Calculated properties

CCSD(T)//ωB97X-D3(BJ) run on insertion reaction Si(CH3)4 + SiH2 → CH3SiH2Si(CH3)2CH3 in the gas phase finished: enthalpy change of the reaction at 298 K = -211.2 kJ/mol
r2SCAN on HSE06 geometries run on wurtzite AlN (P63mc), interstitial C, charge +3, spin 1/2, about C3v symmetry, nucleus: C with 3 N at 1.46 to 1.47 Å and 3 Al at 2.24 to 2.25 Å, part of the defect and with the most spin (remark: this charge is never the stable one; a lower, rearranged state exists) finished: spin density integrated over the atom's Voronoi cell = 0.518 electrons
scalar-relativistic Hartree-Fock run on isolated neutral Mg–Te atom pair, energies in the center-of-mass system, collision at zero impact parameter, lowest state found (remark: not checked against measurements) finished: minimum interatomic separation R_min in a collision at 1 eV = 2.106 Å, minimum interatomic separation R_min in a collision at 3 eV = 1.916 Å, minimum interatomic separation R_min in a collision at 10 eV = 1.643 Å, minimum interatomic separation R_min in a collision at 30 eV = 1.336 Å, minimum interatomic separation R_min in a collision at 100 eV = 1.020 Å, minimum interatomic separation R_min in a collision at 300 eV = 0.782 Å
r2SCAN + a Boltzmann size-effect model run on Mg (I4/mmm, No. 139), monocrystalline with (100) top facet, current flow along [001], zero surface specularity (remark: not checked against measurements; in this method it relaxed into a higher symmetry; the lattice has imaginary phonons at 295 K in one or more functionals) finished: electrical resistivity at T = 295 K for a square cross-section interconnect line with 5 nm width = 21.2 μΩ·cm, electrical resistivity at T = 295 K for a square cross-section interconnect line with 10 nm width = 12.2 μΩ·cm, electrical resistivity at T = 295 K for a square cross-section interconnect line with 20 nm width = 7.65 μΩ·cm
PBEsol + Landauer transport run on Co substituting for Ni at the Σ3 (112)[1-10] symmetric tilt grain boundary in CsCl-type NiAl, 2.49 solute atoms per nm² (remark: the same calculation in r2SCAN missed its lab check on pure metals' clean boundaries; the solute hardly binds there; the solute's site lies off the boundary plane; what a magnetic solute adds depends strongly on the functional; the functionals differ on the solute's moment; may not be converged; its magnetic state is unsure) finished: spin-up areal resistance = 0.709 fΩ m², specific resistance for spin-down electrons = 0.709 fΩ m²
DFT-PBEsol run on Ca2In (Pnma, No. 62), structure optimized with r2SCAN, axes chosen so that c > a > b finished: G/A (ballistic) across (111) = 0.221 ×10¹⁵ S/m²
r2SCAN+rVV10 run on densified non-crystalline SiO2, one Ar atom, at rest in the lowest-energy site of one cell, centered 2.99 Å from the nearest atom of the pristine glass, shortest contact Ar–O 3.03 Å (remark: the glass is a bond-switching model) finished: ω_harm of the guest (highest mode, fixed host) = 120 cm^-1, 2nd highest harmonic frequency from the guest-only partial Hessian = 100 cm^-1, 3rd highest harmonic vibrational wavenumber of the guest in the rigid glass = 60 cm^-1
DD-PBE0 on HSE06 geometries run on InGaZnO4 (P2/m, No. 10), Ag-for-Ga substitution, Ga and Zn ordered in rows, charge +1, spin 1/2, about Cs symmetry, nucleus: Ga with 5 O at 1.89 to 2.14 Å, 2.14 Å from the atom with the most spin finished: e²qQ/h for ⁶⁹Ga = 15.2 MHz, spin density integrated over the atom's Voronoi cell = -0.006 electrons
DFT-r2SCAN run on amorphous 4:1:1 indium-gallium-zinc oxide, O atom (bonded to 3 In and 1 Ga; 2.89 Å from the defect) at interstitial H (charge -1; as a hydroxyl; nearest metals In at 2.4 Å, Zn at 2.5 Å, In at 2.5 Å, In at 2.8 Å and In at 2.9 Å) (remark: such values missed their lab check; a learned potential made the glass; metals trap two of the electrons, and in HSE06 such forms are almost never as stable as charge +1; includes a lasting rearrangement of the glass) finished: nuclear quadrupole coupling constant C_Q of ¹⁷O = 1.74 MHz, asymmetry parameter η of the electric field gradient tensor = 0.41
HSE06//r2SCAN+rVV10 run on (2×1) Si(100) with H on every dimer atom, one each, after 5.1 nm⁻² of the H is displaced by F, removal of one surface atom as SiF(g), surface unit cell of 1.18 nm² (remark: not checked against measurements; an upper bound) finished: E_rem, lowest value among the sites found, any ligands sourced from the surface = 6.01 eV
optB88-vdW//rev-vdW-DF2 run on surface reaction CH3NH2_ads → CH3_ads + NH2_ads over W(110) (remark: the same calculation in rev-vdW-DF2 missed its lab check; only an estimate, as no saddle converged) finished: activation barrier relative to the adsorbed reactant = 1.23 eV, apparent activation energy relative to the gas-phase reactant = -0.17 eV
CCSD(T)//ωB97X-D3(BJ) run on gaseous CI, name: iodomethylidyne radical finished: adiabatic ionisation potential (AIP) = 8.38 eV
transition-state theory with Eckart tunneling on ωB97M-V//ωB97X-D3(BJ) run on the gas-phase reaction Hf(MeCp)2(CH3)2 + SiH3NHSiH3 → Hf(N(SiH3)2)(MeCp)2(CH3) + CH4, second reactant: a molecular model of an imide bridge; surface modeled: silicon nitride (remark: not checked against measurements) finished: log10 of the high-pressure-limit rate constant (cm³ molecule⁻¹ s⁻¹) at 100 °C = -25.9, log10 of the high-pressure-limit rate constant (cm³ molecule⁻¹ s⁻¹) at 200 °C = -24.2, log10 of the high-pressure-limit rate constant (cm³ molecule⁻¹ s⁻¹) at 300 °C = -23.0, log10 of the high-pressure-limit rate constant (cm³ molecule⁻¹ s⁻¹) at 400 °C = -22.1
DFT-r2SCAN run on Ta4N5 (I4/m, No. 87), interstitial Al diffusion (remark: not checked against measurements) finished: migration barrier E_m (∥ [001]) = 4.65 eV, E_m (3D), upper bound = 5.10 eV, transition-state solution energy of Al, highest saddle, vs. elemental bulk Al = 5.08 eV
transition-state theory with Eckart tunneling on ωB97M-V//ωB97X-D3(BJ) run on gas-phase proton-transfer reaction SiH3N(CH3)2 + HCl → SiH2ClN(CH3)2 + H2 (remark: this method missed its lab check on rates) finished: common logarithm of the limiting high-pressure reaction probability per collision at 100 °C = -20.2, common logarithm of the limiting high-pressure reaction probability per collision at 200 °C = -16.9, common logarithm of the limiting high-pressure reaction probability per collision at 300 °C = -14.6, common logarithm of the limiting high-pressure reaction probability per collision at 400 °C = -13.1
DFT-HSE06 run on O vacancy in the vicinity of the a-InGaZnO4/a-SiO2 interface, 3.3 Å into the amorphous InGaZnO4 from interface 1, total charge +1, reaction: H in the O vacancy → the vacancy + H on a nearby anion (remark: one path at one site in one model; not checked against measurements) finished: activation energy of the reverse reaction = 1.50 eV